Calculated properties

(110) AsIn2P surface (space group Pca21), 10.3 Å thick film / r2SCAN meta-GGA / average nearest-neighbour interatomic distance 2.570 angstrom / slab thickness d between the centres of the outermost atoms 10.20 angstrom / minimum interatomic distance 2.477 angstrom
Pt3S8Sn (space group P2/m), sheet, 3-layer / HSE06+D3 / average nearest-neighbour interatomic distance 2.384 angstrom / z_max − z_min of the atomic positions 14.01 angstrom / average interlayer spacing 5.586 angstrom
(100) Cu2InPd8 surface (space group C2/m), 19.8 Å thick film / r2SCAN meta-GGA / average nearest-neighbour interatomic distance 2.641 angstrom / slab thickness d between the centres of the outermost atoms 18.73 angstrom / minimum interatomic distance 2.499 angstrom
(100) Cu2Ge3O8 surface (space group C2/m), 9.6 Å thick film / HSE06 hybrid DFT (remark: not the ground state) / average nearest-neighbour interatomic distance 1.869 angstrom / slab thickness d between the centres of the outermost atoms 7.685 angstrom / minimum interatomic distance 1.824 angstrom
(100) BeSe4Zn3 surface (space group I-42m), 5.5 Å thick film / HSE06 hybrid DFT / average nearest-neighbour interatomic distance 2.224 angstrom / slab thickness d between the centres of the outermost atoms 6.011 angstrom / minimum interatomic distance 2.118 angstrom
Pd2TaZn, (110) film, about 8 Å thick, with cobalt in place of the outermost palladium / DFT (PBEsol) / average nearest-neighbour interatomic distance 2.550 angstrom / z_max − z_min of the atomic positions 5.957 angstrom / substituent–host nearest-neighbor distance in the film 2.437 angstrom
(001) AlCaGa2InIr surface (space group Pmma), 7.1 Å thick film / r2SCAN meta-GGA / average nearest-neighbour interatomic distance 2.696 angstrom / slab thickness d between the centres of the outermost atoms 5.639 angstrom / minimum interatomic distance 2.445 angstrom
(001) Ba2O4Sc surface (space group I4/mmm), 13.2 Å thick film / r2SCAN meta-GGA / average nearest-neighbour interatomic distance 2.268 angstrom / slab thickness d between the centres of the outermost atoms 10.86 angstrom / minimum interatomic distance 2.081 angstrom
(010) Ir3Mg2Zn3 surface (space group Amm2), 5.9 Å thick film / r2SCAN meta-GGA / average nearest-neighbour interatomic distance 2.562 angstrom / slab thickness d between the centres of the outermost atoms 4.230 angstrom / minimum interatomic distance 2.517 angstrom
HfZr2STe5 (space group Cm), sheet, 2 layers / r2SCAN+D3(BJ) / average nearest-neighbour interatomic distance 2.772 angstrom / z_max − z_min of the atomic positions 10.43 angstrom / average interlayer spacing 6.753 angstrom
Au2Zn4Zr3, (001) film, t_film ≈ 14 Å, surface ∥ parent {10-11}_hex, Hg replacing the outermost Zn / DFT (PBEsol) / average nearest-neighbour interatomic distance 2.685 angstrom / z_max − z_min of the atomic positions 12.90 angstrom / substituent–host nearest-neighbor distance in the film 2.785 angstrom
Br6Cd2Sn (space group C2/m), sheet, 1 layer thick / HSE06+D3 / average nearest-neighbour interatomic distance 2.817 angstrom / z_max − z_min of the atomic positions 3.302 angstrom / cell length a 4.100 angstrom / cell parameter along the b axis 21.59 angstrom